Calculated properties

Compound	Symmetry	Functional	Remark	Largest atomic magnetic moment [μ_B]	Magnetic polarization J [T]	Absolute value of the spin polarization at EF [%]	FM stabilisation energy against the most favourable competing order [meV per magnetic atom]
yttrium cobalt gallium telluride (YCoGaTe5)	P4/nmm, tetragonal	r2SCAN+rVV10	the magnetic order is undecided	1.23	0.00	0.00	0.0
Zr-Cr-Ag compound Zr2CrAg	Fm-3m, cubic	DFT (r2SCAN)	-	3.51	0.34	26	156